First-principles data

alpha-quartz SiO2 (P3221), Cu on Si's site, charge -2, spin 1/2, about C2 symmetry
functional: PBEsol on HSE06 geometries
total spin-up minus spin-down population of the Cu atoms: 0.67 electrons
total spin-up minus spin-down population of the O atoms: 0.31 electrons
total spin-up minus spin-down population of the Si atoms: 0.02 electrons

a-InGaZnO4 at a low density of 5.53 g/cm³, O atom (bonded to 2 In and 1 Ga; 3.35 Å from the defect) at an O vacancy holding one H (charge +1; as H on metal; the missing O was bonded to 1 In and 2 Ga; nearest metals Ga at 1.7 Å, In at 2.2 Å, Ga at 2.5 Å, Zn at 3.0 Å and Ga at 3.5 Å)
functional: LAK on r²SCAN geometries
remark: such values missed their lab check; a learned potential made the glass
¹⁷O C_Q: 4.15 MHz